Calculated properties

Calculations on Zr$_3$S$_2$Se$_3$Te [P3m1] with HSE12s+SOC yield a DOS near E$_F$ (about ±0.2 eV) of 0.165 states/eV per atom.
Calculations on SrPtP2 [P2/m] (on the lattice of SrPtAs2) with HSE06 yield a DOS near E$_F$ (about ±0.2 eV) of 0.052 states/eV per atom.
Calculations on MgScPt [Cmcm] with LDA yield a DOS near E$_F$ (about ±0.2 eV) of 0.646 states/eV per atom.
With HSE06, we obtain for AlB2-type ZrB2 [P6/mmm] (+0.5% biaxial strain in the (10-10) plane) a DOS near E$_F$ (about ±0.2 eV) of 0.082 states/eV per atom, a strain energy per atom of 1.004 meV per atom and a mean in-plane stress σ$_∥$ (positive = tensile) of 3.123 GPa.
With HSE06, we obtain for TiRuGa [Imma] (on the lattice of ScRuGa) a DOS near E$_F$ (about ±0.2 eV) of 0.867 states/eV per atom.
Calculations on YNiGa [P6$_3$/mmc] with LDA (remark: doubtful) yield a DOS near E$_F$ (about ±0.2 eV) of 0.745 states/eV per atom.
Calculations on Al$_4$BP$_4$Sb [R3m] (at 3 GPa) with HSE12 yield a DOS near E$_F$ (about ±0.2 eV) of 0.027 states/eV per atom.
With HSE12, we obtain for Ga4N3As [P3m1] (+1.5% biaxial strain in the (10-10) plane) a DOS near E$_F$ (about ±0.2 eV) of 0.049 states/eV per atom.
Calculations on RuRh [Pmmn] (on the lattice of RuPt) with AM05 yield a DOS near E$_F$ (about ±0.2 eV) of 1.112 states/eV per atom and a mean Fermi velocity ⟨v$_F$⟩ of 4.590 10⁵ m/s.
With HISS, we obtain for Sr$_2$PdAg [P4/mmm] a DOS near E$_F$ (about ±0.2 eV) of 0.372 states/eV per atom, a mean Fermi velocity ⟨v$_F$⟩ of 7.397 10⁵ m/s, an arithmetic mean of the Voigt and Reuss shear moduli of 15.35 GPa, an E$_{VRH}$ of 39.73 GPa, a C$_{11}$ of 58.21 GPa and a C$_{12}$ of 20.56 GPa.
With PBEsol, we obtain for HfNbSi [Ima2] a DOS near E$_F$ (about ±0.2 eV) of 0.581 states/eV per atom, an arithmetic mean of the Voigt and Reuss shear moduli of 118.1 GPa, an E$_{VRH}$ of 288.9 GPa, a ν (Hill average) of 0.223, a v$_L$ (polycrystal) of 5.823 km/s and a shear sound speed (polycrystalline) of 3.478 km/s.
Calculations on Sr$_2$Zn$_2$Al [Immm] with LDA yield a DOS near E$_F$ (about ±0.2 eV) of 0.611 states/eV per atom.
Calculations on Ta2Si [P4/nmm] with vdW-DF-cx yield a DOS near E$_F$ (about ±0.2 eV) of 0.492 states/eV per atom.
Calculations on TaWS$_2$Se$_2$ [P3m1] with r²SCAN+D3(BJ) yield a DOS near E$_F$ (about ±0.2 eV) of 0.417 states/eV per atom.
With HSE06, we obtain for Ta$_4$AlSi [I422] a DOS near E$_F$ (about ±0.2 eV) of 0.471 states/eV per atom, an arithmetic mean of the Voigt and Reuss shear moduli of 124.1 GPa, an E$_{VRH}$ of 311.6 GPa, a C$_{11}$ of 307.5 GPa, a C$_{12}$ of 191.7 GPa and a C$_{13}$ of 134.3 GPa.
With LDA, we obtain for SrIrRhS6 [P312] a DOS near E$_F$ (about ±0.2 eV) of 0.439 states/eV per atom.
With PBEsol, we obtain for ZrTaSi$_2$ [P2$_1$/m] a DOS near E$_F$ (about ±0.2 eV) of 0.442 states/eV per atom, an arithmetic mean of the Voigt and Reuss shear moduli of 101.4 GPa, an E$_{VRH}$ of 255.9 GPa, a ν (Hill average) of 0.263, a v$_L$ (polycrystal) of 6.085 km/s and a shear sound speed (polycrystalline) of 3.453 km/s.
Calculations on CrIr$_3$ [Pm-3m] (+3% uniaxial strain along [111]) with r2SCAN yield a DOS near E$_F$ (about ±0.2 eV) of 0.688 states/eV per atom, a mean Fermi velocity ⟨v$_F$⟩ of 5.777 10⁵ m/s, an electron spin polarization in an energy window around E$_F$ of 40.15 %, a max. atomic spin moment m$_s$ of 2.490 μ_B, a strain energy per atom of 22.65 meV per atom and a uniaxial stress σ (positive in tension) of 16.91 GPa.
With HISS, we obtain for Ba$_2$Mg$_3$In [R-3m] a DOS near E$_F$ (about ±0.2 eV) of 0.725 states/eV per atom.
With r2SCAN, we obtain for MgZr$_2$Zn [P4/mmm] a DOS near E$_F$ (about ±0.2 eV) of 0.825 states/eV per atom, a directionally averaged bare plasma frequency of 4.357 eV, an ab-plane unscreened plasma frequency of 4.687 eV, a Drude plasma energy ħω_p along the c axis of 3.609 eV, a direction-averaged ρλ of 11.77 10⁻¹⁶ Ω m² and an in-plane ρλ product of 10.01 10⁻¹⁶ Ω m².
With r²SCAN+SOC, we obtain for RuAgCu$_2$ [Pmm2] a DOS near E$_F$ (about ±0.2 eV) of 0.506 states/eV per atom and a mean Fermi velocity ⟨v$_F$⟩ of 4.485 10⁵ m/s.
With LDA, we obtain for MnFe$_3$Ni$_2$Ge$_2$ [Fmmm] a DOS near E$_F$ (about ±0.2 eV) of 0.610 states/eV per atom, an electron spin polarization in an energy window around E$_F$ of -29.54 % and a max. atomic spin moment m$_s$ of 2.477 μ_B.
Calculations on SrCa2LaRh [P4/mmm] with HISS yield a DOS near E$_F$ (about ±0.2 eV) of 0.704 states/eV per atom.
Calculations on Ti$_3$Fe$_2$Ga [P4/mmm] with r2SCAN yield a DOS near E$_F$ (about ±0.2 eV) of 0.523 states/eV per atom.
Calculations on MgLu$_2$Zn [P4/mmm] with HSE06 yield a DOS near E$_F$ (about ±0.2 eV) of 0.579 states/eV per atom, a mean Fermi velocity ⟨v$_F$⟩ of 4.953 10⁵ m/s, an arithmetic mean of the Voigt and Reuss shear moduli of 25.15 GPa, an E$_{VRH}$ of 64.91 GPa, a C$_{11}$ of 79.38 GPa and a C$_{12}$ of 33.20 GPa.
With optB86b-vdW, we obtain for orthorhombic platinum monosilicide (+3% biaxial strain in the (100) plane, other dimensions held) a DOS near E$_F$ (about ±0.2 eV) of 0.260 states/eV per atom.
Calculations on Fe$_5$Ir [Cmmm] with PBEsol+SOC yield a DOS near E$_F$ (about ±0.2 eV) of 0.822 states/eV per atom, a max. atomic spin moment m$_s$ of 2.597 μ_B and a max. abs. orbital moment on a single atom of 0.086 μ_B.
Calculations on cubic titanium(IV) carbide (-0.75% uniaxial strain along [001]) with r²SCAN+rVV10 yield a DOS near E$_F$ (about ±0.2 eV) of 0.127 states/eV per atom, a directionally averaged bare plasma frequency of 3.819 eV, an ab-plane unscreened plasma frequency of 3.828 eV, a Drude plasma energy ħω_p along the c axis of 3.802 eV, a direction-averaged ρλ of 23.35 10⁻¹⁶ Ω m² and an in-plane ρλ product of 23.28 10⁻¹⁶ Ω m².
With BLYP, we obtain for LaCdZnAl2 [I-4m2] a DOS near E$_F$ (about ±0.2 eV) of 0.341 states/eV per atom.
With OFR2, we obtain for delafossite PdCoO$_2$ [R-3m] (+1.6% biaxial strain in the (10-10) plane) a DOS near E$_F$ (about ±0.2 eV) of 0.173 states/eV per atom and a mean Fermi velocity ⟨v$_F$⟩ of 4.977 10⁵ m/s.
Calculations on Ni$_3$Au$_2$Bi [P-6m2] with BEEF-vdW yield a DOS near E$_F$ (about ±0.2 eV) of 0.840 states/eV per atom.
With HSE06, we obtain for IrCu$_3$ [P6$_3$/mmc] a DOS near E$_F$ (about ±0.2 eV) of 0.511 states/eV per atom.